First-principles data

Q: What does r²SCAN with semicore states give for an O atom (bonded to 2 In, 1 Ga and 1 Zn at 1.91 to 2.25 Å) in low-density amorphous structure of InGaZnO4 at 5.24 grams per cubic centimetre (defect-free, quenched sample 6) (remark: such values missed their lab check; a learned potential made the glass)?
A: The ¹⁷O quadrupole coupling constant (C_Q) is 2.45 MHz.